Calculated properties

the gas-phase dissociative ionization e⁻ + Hf(OiPr) → Hf + OiPr⁺ (rearranged) + 2 e⁻ was studied in r2SCAN-D4//ωB97X-D3(BJ) (remark: not checked against measurements; an atom's spin-orbit lowering may be too small), where its thermochemical reaction threshold ΔE(0 K) equals 10.91 eV.

polar orthorhombic (Pca21) Hf0.5Zr0.5O2 with N on 6.25% of the anion sites and compensating vacancies on 3.12% of the O sites (stress-free, one quasi-random Hf16Zr16O58N4 cell) was studied in r2SCAN (remark: not checked against measurements), where its lattice parameter a equals 5.229 Å, its b lattice parameter equals 5.074 Å and its lattice constant c equals 5.094 Å.

Within PBEsol, P42/nmc-phase ZrO₂ whose cation sites are 6.25% Al and whose O sites are 1.56% vacant, the vacancies compensating the dopant (clamped to the polar phase's (111) plane at +2% biaxial strain, in its own lowest orientation, one quasi-random Zr30Al2O63 cell) (remark: the same calculation in r2SCAN+rVV10 missed its lab check; the polar phase is strongly distorted; the tetragonal cell is distorted, and is tetragonal only on average) is found to have an energy relative to the polar o-phase (Pca2_1) film of 1.6 meV per formula unit.

Within r2SCAN, an O atom (bonded to 2 In, 1 Ga and 1 Zn; 3.93 Å from the defect) at an O vacancy (charge 0; the missing O was bonded to 2 In, 1 Ga and 1 Zn; nearest metals Ga at 1.5 Å, In at 1.9 Å, Zn at 2.0 Å, In at 2.6 Å and Ga at 3.0 Å) in amorphous InGaZnO_x (In/Ga/Zn molar ratio 3/1/2) (remark: such values missed their lab check; a learned potential made the glass) is found to have a ¹⁷O C_Q of 1.56 MHz and a η (EFG) of 0.46.